Simulation summary

At the RPBE level, Ti diffusion along the Σ9 (221)[1-10] symmetric tilt grain boundary in fcc Ir (remark: the same calculation in r2SCAN missed its lab check) shows a Ti_Ir–V_Ir pair migration barrier along [11̄0] of 1.57 eV, a Ti_Ir–V_Ir pair migration barrier along [114̄] of 2.05 eV, an E_m(Ti_i) along [11̄0], interstitial or interstitialcy of 0.89 eV and an E_m(Ti_i) along [114̄], interstitial or interstitialcy of 1.87 eV.

At the RPBE level, Ti diffusion along the coincident-site Ir(111)/SiO₂(0001) heterointerface (O-terminated α-quartz SiO₂) (13:4 coincidence cell, rotation angle 13.9°, SiO₂ strained by -0.4% and -0.4%) (remark: the same calculation in r2SCAN missed its lab check; an idealized interface) shows a Ti_Ir–V_Ir pair migration barrier along [1̄01] of 2.57 eV, a Ti_Ir–V_Ir pair migration barrier along [12̄1] of 2.57 eV, an E_m(Ti_i) along [1̄01], interstitial or interstitialcy of 1.87 eV and an E_m(Ti_i) along [12̄1], interstitial or interstitialcy of 1.87 eV.